Calculated properties

Q: What does r2SCAN+rVV10 give for orthorhombic MgMoO6Te in P21212 (300 K)?
A: The intragrain lattice thermal conductivity along a for a grain size of 100 nm is 3.0 W/(m K), the κ_L along b in a single 100 nm grain is 3.4 W/(m K) and the κ_L ∥ c (within one 100 nm grain) is 1.0 W/(m K).

Task: estimate the r2SCAN with HSE06 band edges result for a Bi-on-W antisite in orthorhombic Bi2O9W2 in Pbcn (at the defect's most favorable μ limit).
Answer: defect formation energy ΔH_D,q (q = +2, E_F = E_V) 3.18 eV, defect formation energy ΔH_D,q (q = 0, E_F = E_V) 4.22 eV and defect formation energy ΔH_D,q (q = -1, E_F = E_V) 4.93 eV

Q: What does r2SCAN+rVV10 give for the 189Os Mössbauer spectrum of Fr2OsO3 in P63/mmc?
A: The Os quadrupole coupling constant is 5.46 mm/s, the principal component of the electric field gradient at the osmium site is 7.66 ×10²¹ V/m² and the electric field gradient asymmetry η at the osmium nucleus is 0.00.

Q: What does r2SCAN with HSE06 band edges give for a Li dopant on a Mg site in orthorhombic BCoMgO4 in Pnma (at the defect's most favorable μ limit)?
A: The defect formation energy ΔH_D,q (q = 0, E_F = E_V) is 1.19 eV.

Q: What does HSE06 give for a N dopant on an O site neighboring a Hf dopant on an Al site in rhombohedral perovskite AlLaO3?
A: The complex binding energy for Fermi level in the middle of the gap (> 0 is attractive) is 0.44 eV and the complex binding energy for Fermi level at the conduction band minimum (> 0 is attractive) is 0.44 eV.

Task: estimate the r2SCAN+rVV10 shifted to the HSE06 gap result for monoclinic Pt2S3Se in C2/m.
Answer: direct-transition absorption coefficient α(589 nm) 7.1 per μm

Q: What does r2SCAN+SOC give for rhombohedral AgCrTe2 in R3m?
A: The Cr orbital moment for magnetization along the a axis is 0.014 μ_B.

Task: estimate the GW (G0W0@r2SCAN) result for triclinic CeHf3O8 in P1.
Answer: calculated electronic band gap 3.79 eV

Task: estimate the r2SCAN result for the 193Ir Mössbauer parameters of tetragonal CaGe2IrNi in I-4m2.
Answer: Mössbauer quadrupole splitting of iridium -1.18 mm/s, principal component of the electric field gradient at the iridium site -7.68 ×10²¹ V/m² and electric field gradient asymmetry η at the iridium nucleus 0.00

Task: estimate the HSE06 result for monoclinic Co3FeMgO8 in C2/m.
Answer: calculated electronic band gap 2.50 eV

Q: What does r2SCAN with HSE06 band edges give for a Ta dopant on a W site in monoclinic O4Rb2W in C2/m (at the defect's most favorable μ limit) (remark: further charges may be stable)?
A: The defect formation energy ΔH_D,q (q = 0, E_F = E_V) is 1.44 eV and the defect formation energy ΔH_D,q (q = -1, E_F = E_V) is 3.94 eV.

Task: estimate the HSE06 result for Ag2NiCoF7 in Imma.
Answer: highest Co on-site moment magnitude within atom-centered spheres 3.19 μ_B and highest Ni on-site moment magnitude within atom-centered spheres 1.74 μ_B

Task: estimate the r2SCAN result for Mn4Co3Pt in Pmmm.
Answer: principal component of the electric field gradient at the platinum site 16.0 ×10²¹ V/m² and electric field gradient asymmetry η at the platinum nucleus 0.15

Task: estimate the r2SCAN result for tetragonal Ru3TiV2 in P4/mmm.
Answer: net magnetic moment μ 0.23 μB/atom

Task: estimate the r2SCAN+SOC result for CrTeSe4 in P2/m.
Answer: orbital magnetic moment of chromium with spins along [101] 0.001 μ_B and m_orb(Cr) for M ∥ [1 0 −0.77] -0.015 μ_B

Q: What does r2SCAN give for hexagonal AgAuBa in P-6m2?
A: The principal component of the electric field gradient at the gold site is 24.4 ×10²¹ V/m², the electric field gradient asymmetry η at the gold nucleus is 0.00, the modulus of the gold nuclear quadrupole coupling e²Qq/h is 323 MHz and the highest pure quadrupole resonance frequency of gold is 161 MHz.

Task: estimate the r2SCAN with HSE06 band edges result for a Nb dopant on a Zr site in orthorhombic N2O3Zr3 in Cmcm (Wyck. 8f, x/a = 0, y/b = 0.14, z/c = 0.56) (remark: further charges may be stable).
Answer: (+/0) level relative to the valence band maximum 3.36 eV, (+/0) level's depth below the conduction band minimum 0.72 eV, (0/-) level relative to the valence band maximum 3.57 eV, (0/-) level's depth below the conduction band minimum 0.51 eV, (-/3-) level relative to the valence band maximum 4.00 eV and (-/3-) level's depth below the conduction band minimum 0.08 eV

Q: What does r2SCAN give for Tl2U3OsO12 in Cm?
A: The principal component of the electric field gradient at the osmium site is 1.37 ×10²¹ V/m², the electric field gradient asymmetry η at the osmium nucleus is 0.59, the modulus of the osmium nuclear quadrupole coupling e²Qq/h is 28.4 MHz and the highest pure quadrupole resonance frequency of osmium is 15.0 MHz.

Task: estimate the r2SCAN with HSE06 band edges result for a Ti dopant on a Nb site in orthorhombic B2CsNbO6 in Pmn21.
Answer: (0/-) level relative to the valence band maximum 1.48 eV and (0/-) level's depth below the conduction band minimum 3.33 eV

Q: What does r2SCAN with HSE06 band edges give for interstitial N in Sr2TaN3 in C2/c?
A: The number of unpaired electrons (q = +2) is 1.

Q: What does HSE06 give for a C dopant on an O site in amorphous TiO2 (remark: this method failed its lab check; a learned potential made the glass)?
A: The σ of ε(+2/+1) − E_VBM over sites is 0.31 eV, the σ of ε(+2/0) − E_VBM over sites is 0.18 eV and the σ of ε(+2/-2) − E_VBM over sites is 0.11 eV.

Q: What does r2SCAN+SOC give for tetragonal Co2VZn in P4/mmm?
A: The cobalt orbital moment m_orb for S ∥ c is 0.049 μ_B.

Task: estimate the r2SCAN result for tetragonal AuCa2In in P4/mmm.
Answer: principal component of the electric field gradient at the gold site -1.54 ×10²¹ V/m² and electric field gradient asymmetry η at the gold nucleus 0.00

Q: What does DD-RSH-CAM give for a Sb dopant on a Te site in chekhovichite (Bi2O11Te4) (4e site (0.18, 0.64, 0.07))?
A: The (+/-) level relative to the valence band maximum is 2.30 eV and the (+/-) level's depth below the conduction band minimum is 2.53 eV.